[r2SCAN meta-GGA] amorphous InGaZnO4 (cooled at 270 K/ps), Zn atom (neighbours O at 2.01, 2.01, 2.06 and 2.06 Å; H at 2.02 Å; nearest metal Ga at 2.83 Å; 1.8 Å from the defect) at an O vacancy holding one H (charge 0; as H on metal; the missing O was bonded to 2 In, 1 Ga and 1 Zn; nearest metals Ga at 1.8 Å, Zn at 1.8 Å, In at 2.3 Å, In at 3.5 Å and In at 3.6 Å) (remark: not checked against measurements; a learned potential made the glass; the isotropic part lacks core polarization; this form is never the stable one in HSE06): isotropic HFCC of ⁶⁷Zn = 6.2 MHz, smallest-magnitude ⁶⁷Zn A-tensor principal component = 4.8 MHz, principal ⁶⁷Zn HFCC (middle in magnitude) = 5.9 MHz, largest-magnitude principal value of the ⁶⁷Zn hyperfine tensor = 8.0 MHz